rev-vdW-DF2//r²SCAN+rVV10 run on bare TiN(100) surface, reaction SiMe2(nBu)(NMe2) → SiMe2(nBu)* + NMe2* (SiMe2(nBu)(NMe2) = butyl(dimethylamino)dimethylsilane), 1.16 nm² cell (remark: not checked against measurements) finished: energy change from isolated reactants to adsorbed products, surface annealed = -0.29 eV
HSE06-D3//r²SCAN+rVV10 run on atomic oxygen adsorbed on the Ge(100)-(2×1) surface with one OH and one H per dimer, all OH groups on the same side of the dimer row, coverage 0.78 per nm² (remark: not checked against measurements; a bond of the surface opens) finished: Ead (negative values indicate attraction to the surface) = -5.33 eV, adsorption energy referenced to half a gas-phase O2 molecule = -2.61 eV